Simulation summary

monoclinic HfO2 in P21/c, Zr on Hf's site next to interstitial N, charge +3 | r2SCAN meta-GGA | Bader charge on a single Hf atom at 3.7 Å from the defect centre 2.65 e | Bader charge on a single O atom at 3.7 Å from the defect centre -1.28 e | Bader charge on a single Hf atom at 3.8 Å from the defect centre 2.64 e